fluorinated wurtzite ZnO(10-10), with 11.9 F per nm², Cl atom (bonded to Mo, and to 2 Zn of the surface) of intact adsorbed MoO2Cl2, coverage 0.75 per nm²
functional: r²SCAN on r²SCAN+rVV10 geometries
remark: the surface is metastable, as it has a lower form; partly dissociated, with a bond stretched by over 18%; at best metastable, as a reacted form is lower; a bond of the surface opens
Bader effective charge of chlorine in the ground state: -0.62 e
Bader charge of Cl with the core hole (hole charge included): 0.04 e
adsorbate's uptake of Bader electrons in response to core ionisation (overstates the charge transfer): 0.27

pristine nickel (111) substrate, Cl atom (in Cl4Mo; bonded to Mo, and to Ni of the surface; one of 2 alike) of the adsorbed product of the step MoCl5 → MoCl4* + Cl*, θ = 1.20 nm⁻²
functional: r²SCAN on r²SCAN+rVV10 geometries
remark: the product may have lower forms
Bader effective charge of chlorine in the ground state: -0.55 e
Bader charge of Cl with the core hole (hole charge included): -0.03 e
adsorbate's uptake of Bader electrons in response to core ionisation (overstates the charge transfer): 0.68